First-principles data

## Al₆NPAs₄ in No. 6
DFT-r2SCAN results
volume: 19.9 Å^3/atom

## CdBH₅ in No. 15, -1% biaxial strain in the (001) plane
DFT-r2SCAN results
volume: 9.9 Å^3/atom

## CsKIn2F6 in R3
DFT-PBEsol results
volume: 19.4 Å^3/atom

## SrZrTeO₆ in No. 149
DFT-HSE06 results
volume: 14.9 Å^3/atom